Calculated properties

2H-SiGe by r²SCAN => cell volume per atom 21.4 Å³/atom
RuCuAl (F-43m) by GGA-PBE => lowest optical phonon frequency at Γ (imaginary shown as negative) 207.7 cm^-1
RuPd<sub>2</sub>NiSi<sub>4</sub> (Pm), uniaxial strain ε = -2.4% along [100] by MACE-MPA-0 (machine-learned potential) => strain-induced change in total energy 5.338 meV atom⁻¹, stress along the uniaxial loading direction (positive for tension) -5.190 GPa
CsSc<sub>3</sub>Au<sub>2</sub>Te<sub>6</sub> (C2/m), uniaxial strain ε = +1.5% along [010] by LDA => strain-induced change in total energy 0.885 meV atom⁻¹, stress along the uniaxial loading direction (positive for tension) 0.686 GPa